Simulation summary

Crystal	Space group	Theory	Result
Cs$_2$HgU$_3$S$_8$ (cesium mercury uranium sulfide)	Cm	hybrid DFT (HSE06)	calculated smallest valence-to-conduction band separation at the same k-point 1.17 eV
AgBi$_6$O$_4$(PO$_4$)$_4$	P$\bar{1}$	hybrid DFT (HSE06)	calculated smallest valence-to-conduction band separation at the same k-point 1.93 eV
calcite calcium carbonate	-	hybrid DFT (HSE06)	calculated smallest valence-to-conduction band separation at the same k-point 7.32 eV; bandgap calculated with spin–orbit coupling (SOC) 7.13 eV
C$_{20}$H$_{39}$N$_5$O$_7$	P1	hybrid DFT (HSE06)	calculated smallest valence-to-conduction band separation at the same k-point 5.92 eV; bandgap calculated with spin–orbit coupling (SOC) 5.92 eV